Formula	Symmetry	Method	Remark	Result
cubic Li3 Zn1	Fm3̄m	PBE+D3	-	elastic constant C44 19.33 GPa; isotropic Poisson ratio (VRH) 0.318
NaCl-type yttrium bismuthide	-	PBEsol	-	elastic constant C44 20.93 GPa; isotropic Poisson ratio (VRH) 0.262; longitudinal sound velocity vl (polycrystalline) 3.582 km/s; transverse wave speed cT in a polycrystalline solid 2.034 km/s; ΘD (elastic) 215.8 K
rhombohedral MgSnN₂ (magnesium tin nitride)	R3m	r2SCAN	-	elastic constant C44 50.18 GPa; isotropic Poisson ratio (VRH) 0.291; longitudinal sound velocity vl (polycrystalline) 6.479 km/s; transverse wave speed cT in a polycrystalline solid 3.516 km/s; ΘD (elastic) 483.8 K
trigonal Co3 In2	P3̄m1	SevenNet-0 (machine-learned potential)	not the ground state	elastic constant C44 31.37 GPa; isotropic Poisson ratio (VRH) 0.405; longitudinal sound velocity vl (polycrystalline) 4.132 km/s; transverse wave speed cT in a polycrystalline solid 1.649 km/s; ΘD (elastic) 220.8 K
rhombohedral Ag1 Co2 Cu3 Sb2	R3m	MACE-MPA-0 (machine-learned potential)	-	elastic constant C44 18.48 GPa
tetragonal Al1 Pt1 Ru1 Ti1	P4mm	SevenNet-l3i5 (machine-learned potential)	-	elastic constant C44 74.50 GPa; isotropic Poisson ratio (VRH) 0.400
anti-Ruddlesden–Popper Ca₄As₂O	I4/mmm	PET-OMat-S (machine-learned potential)	-	elastic constant C44 39.07 GPa; isotropic Poisson ratio (VRH) 0.209; longitudinal sound velocity vl (polycrystalline) 5.773 km/s; transverse wave speed cT in a polycrystalline solid 3.502 km/s; ΘD (elastic) 404.8 K
trigonal Ga2 In1 N3	P3̄m1	PET-MAD-S 1.6 (machine-learned potential)	-	elastic constant C44 112.7 GPa; isotropic Poisson ratio (VRH) 0.276; longitudinal sound velocity vl (polycrystalline) 6.963 km/s; transverse wave speed cT in a polycrystalline solid 3.872 km/s; ΘD (elastic) 587.2 K